Simulation summary

| formula | case | functional | Ir 6s character of the added electron's orbital in the geometry-optimised anion [%] | Ir 5d character of the added electron's orbital in the geometry-optimised anion [%] | rms radius of the added electron's orbital at the anion equilibrium geometry [Å] |
|---|---|---|---|---|---|
| gaseous IrO | name: iridium monoxide | ωB97M-V//ωB97X-D3(BJ) | 74 | 20 | 1.8 |